Simulation summary

PBEsol run on InPO4 (space group P3121), +3% shear strain between [1-100] and [11-20] (remark: doubtful) finished: directionally averaged hole effective mass (harmonic mean) = 3.340 m0
LAK run on SiSn (space group R3m, #160) finished: cell volume per atom = 28 Å³ per atom
LDA run on SrGa4 (space group I4/mmm) finished: N(E) within ~0.2 eV of EF = 0.204 states/eV per atom
PBEsol run on TaVN₂ (space group P-6, #174) finished: calculated band-gap energy = 0.0 eV